Computed values

Q: What does DFT (PBEsol) give for intermetallic Ti5Ta [P-62m]?
A: The volume per atom is 17 A^3/atom.

Task: estimate the DFT (r2SCAN) result for the lithium ruthenium oxide Li2RuO3 [C2/m] (ordered, space group C2, 50% unlike pairs).
Answer: D(E) averaged from about 0.4 eV below to about 0.4 eV above EF 0.419 states/eV per atom and energy difference ΔE with respect to the Immm ordered configuration 21.06 meV atom⁻¹